Compound; Space group; Case; Method; Remark; Result
Cd2Fe3Si; R-3m, rhombohedral; -; rSCAN; -; "average DOS within approximately ±0.2 eV of the Fermi level 0.574 states/eV per atom; spin polarisation near the Fermi level -43.50 %; largest atomic spin magnetic moment 2.611 Bohr magnetons"
SrCoO6Br; P312, trigonal; under uniaxial strain of +1% in the [0001] direction; GLLB-SC; -; calculated band gap 2.23 eV
Ba2BO3Br; P-3m1, trigonal; -; TM; -; hole effective mass (harmonic mean over directions) 1.672 mₑ
WMoRuCo; Pmm2, orthorhombic; -; r2SCAN; -; "average DOS within approximately ±0.2 eV of the Fermi level 1.001 states/eV per atom; Fermi velocity averaged over the Fermi surface 3.711 10⁵ m/s; free-carrier plasma energy averaged over all directions 5.947 eV; direction-averaged ρλ 6.705 10⁻¹⁶ Ω m²"
HfZrMo4; F-43m, cubic; -; PBEsol; -; average DOS within approximately ±0.2 eV of the Fermi level 0.532 states/eV per atom
TaNbN2; Pmc21; -; PBEsol; -; Debye temperature derived from elastic moduli 374.4 K
Hf3TiN4; Pmm2, orthorhombic; -; OFR2; -; average DOS within approximately ±0.2 eV of the Fermi level 0.297 states/eV per atom
Ca2CdZnO4; I-42m; -; PET-OMat-S (machine-learned potential); doubtful: it relaxed to a cell whose proportions differ from the given one's by over 8%; "isotropic shear modulus μ (Hill approximation) 21.50 GPa; VRH-averaged elastic modulus E 59.61 GPa; elastic tensor component C11 117.0 GPa; elastic tensor component C12 82.35 GPa; elastic tensor component C13 81.53 GPa; elastic tensor component C33 85.12 GPa"
AlNb5; Cmmm, orthorhombic; under an applied pressure of 7.5 GPa; r2SCAN; -; "length of lattice vector a 4.432 angstrom; lattice parameter b 13.53 angstrom; lattice parameter c 3.388 angstrom; ρ 8.035 g cm⁻³; average nearest-neighbor distance 2.770 angstrom; ⟨d⟩ from the Al site to its 8 NNs 2.820 angstrom"
Sr2AlAsO6; Fm-3m, cubic; -; r2SCAN; -; "length of lattice vector a 7.543 angstrom; ρ 5.774 g cm⁻³; average nearest-neighbor distance 2.018 angstrom"
2H-SiC; P6_3mc, hexagonal; under uniaxial strain of +1% in the [11-20] direction; r2SCAN; -; mean transverse normal strain -0.129 %
SrTaN2; R-3m, rhombohedral; in the unit cell of CaTaN2; r2SCAN; -; "average DOS within approximately ±0.2 eV of the Fermi level 0.321 states/eV per atom; Fermi velocity averaged over the Fermi surface 6.000 10⁵ m/s"
YNiRh; P-6m2, hexagonal; -; HISS; -; calculated band gap 0.00 eV
ZnCd3Te4; Amm2, orthorhombic; -; r2SCAN; -; "maximum zone-centre phonon frequency ω_max of the modelled cell 167.1 cm⁻¹; formation energy referenced to the P42/mnm phases of ZnTe and CdTe 11.03 meV per atom"
AgMg2GaO4; I-42m; +1.12% shear strain between [001] and [100]; HSE06; -; "average nearest-neighbor distance 1.944 angstrom; shortest O–X distance (X in the first shell) 1.850 angstrom; longest O–neighbour distance in the first coordination sphere 1.998 angstrom"
Ru3PtAl4; Pmmm, orthorhombic; -; MACE-MPA-0 (machine-learned potential); -; bulk elastic modulus 213 GPa